Simulation summary

crystal; space group; system; method; average Fermi velocity [×10⁵ m/s]
Li2Sn5; P4/mbm; r2SCAN structure; DFT-r2SCAN; 12.4